First-principles data

amorphous InGaZnO4 (cooled at 270 K/ps), O atom (neighbours Ga at 1.89 Å (which has 4 O), Ga at 1.91 Å (4 O), Ga at 1.98 Å (4 O); 1.68 Å from the defect) at an O vacancy (charge +2; the missing O was bonded to 1 In and 2 Ga; nearest metals Ga at 1.6 Å, Ga at 2.1 Å, In at 2.3 Å, In at 3.3 Å and Zn at 3.6 Å) by r²SCAN (remark: not checked against measurements; a learned potential made the glass; includes a lasting rearrangement of the glass; without the cell's charged background, about 0.2 eV higher per unit of positive charge; with the core hole its sign may differ) => initial-state O 1s core-level binding energy shift relative to the O average in the defect-free film 1.04 eV, defect-induced initial-state shift in the O 1s binding energy of the same atom 0.90 eV